Simulation summary

kyanite (Al2SiO5), Ir dopant on an Al site (Ir(Al)) (site 1 of 4), 1/8 substitution / vdW-DF2 (remark: doubtful: it includes the strain energy of another functional's geometry) / substitution energy: 7.8 eV
HfS2 in R-3m, sheet, 1 layer / r2SCAN+D3(BJ) / cleavage energy: 0.3 J/m²
chromium(III) phosphide (CrP) in I41md, #109, (100) surface plane, 7.5 Å thin film / DFT (PBEsol) (remark: doubtful) / net moment: 0.2 μB per atom
SnAg3Sb in P21/m, #11 / hybrid DFT (HSE06) / density of states within about 0.4 eV of the Fermi level: 0.316 states/eV per atom
RhSr3N3 in P63/m, #176, In dopant on a Rh site (In(Rh)), 1/4 substitution / PET-OMat-S (machine-learned potential) / substitution energy: 0.3 eV
ScZr2In3 in Cmmm, (100) surface, 4.4 Å film / hybrid DFT (HSE06) / work function: 3.8 eV
Cu2CoLa8 in C2/m, #12, Cd dopant on a Cu site (Cd(Cu)), 1/6 substitution / BEEF-vdW (remark: doubtful: it includes the strain energy of another functional's geometry) / substitution energy: 0.1 eV
Zn2MgO3 (10-10) surface in P-3m1, #164, 10.4 Å thin film / r2SCAN+D3(BJ) / electron affinity: 5.1 eV
TaOI2, neutral vacant Ta site (Va(Ta)) in a sheet, 32 atoms/cell / DFT (PBEsol) (remark: doubtful: the cell isn't fully relaxed) / work function: 5.2 eV
Cd5ZnS2Te4 in Pm / HISS / computed widest gap near the Fermi level: 1.607 eV / computed gap between filled and empty levels: 1.607 eV
ZrI2Cl in Ama2, #40 / HSE12 / density of states within about 0.4 eV of the Fermi level: 0.121 states/eV per atom
Nb4ScLu3Si4 in I4mm, #107 / r2SCAN-L / density of states within about 0.4 eV of the Fermi level: 0.738 states/eV per atom
Bi2Ga2Ni4TiHf3 in C2, #5 / DFT (PBEsol) / hole mass (harmonic mean over directions): 0.699 m_e / energy of mixing from Hf2Ni2GaBi and Ti2Ni2GaBi in the I-42d structure: 6.447 meV/atom
HgCd5S2Se4 in P3, #143, Sb dopant on a S site (Sb(S)) (next to 3 Cd and 1 Hg), Sb doping level: 16.7% / PBEsol+D3 (remark: doubtful: the moment doesn't fit the electron count, so bands are partly filled on this k-mesh) / computed gap between filled and empty levels: 0.000 eV
CuIrSc2 in P4/mmm, #123 / DFT (r2SCAN) / density of states within about 0.4 eV of the Fermi level: 0.555 states/eV per atom
BaSbAsO6 in P312 / MACE-MPA-0 (machine-learned potential) / bulk modulus: 92 GPa
Rh3Ir3Mo2 in P-6m2, #187, neutral vacant Mo site (Va(Mo)) (site 2 of 2), 24 atoms/cell / DFT (PBEsol) / density of states within about 0.4 eV of the Fermi level: 0.706 states/eV per atom
ZrNi2Si2 in I4/mmm, (100) surface, 9.3 Å film / vdW-DF-cx / density of states within about 0.2 eV of the Fermi level: 0.715 states/eV per atom
orthorhombic beryllium silicon nitride (010) surface, 8.6 Å thin film / DFT (PBEsol) / electron affinity: 3.1 eV
InNaSi2O6 clinopyroxene (001) surface, 7.7 Å thin film / DFT (PBEsol) / electron affinity: 4.6 eV
Al2InNiIr2Ti3 in Amm2, #38, neutral Ni antisite on the Ir site (Ni(Ir)), 27 atoms/cell / BLYP / density of states within about 0.4 eV of the Fermi level: 0.534 states/eV per atom
BiYSe (100) surface in P4/nmm, #129, 4.2 Å thin film / AM05 / ionization potential: 4.6 eV
RbNbAsO5Cl in P4/nmm, (100) surface, 6.7 Å film / r2SCAN+D3(BJ)-ATM / electron affinity: 3.4 eV
PdCo5 (10-10) surface in P-3m1, #164, 4.4 Å thin film / HISS (remark: doubtful: it includes the strain energy of another functional's geometry) / surface energy: 1.7 J/m²